Q: What does r2SCAN ΔSCF on r2SCAN+rVV10 geometries give for a surface Zn atom (bonded to 3 O, and to S of the adsorbate; 1.5 Å below the adsorbate-free surface's top heavy atom; one of 2 alike) beside reacted H2S (split into SH (on Zn) and H (on O)) on clean surface of InGaZnO₄ in the amorphous phase (adsorption density 0.86 nm⁻²) (remark: its lab check passed, but had no case like this; one small patch, and a learned potential made the glass; its calibration, in a metal, may not carry over; other products may be lower)?
A: The Zn 2p3/2 core-level binding energy (CLBE, from the surface's pre-adsorption vacuum level, aligned to one measured peak) is 1027.43 eV.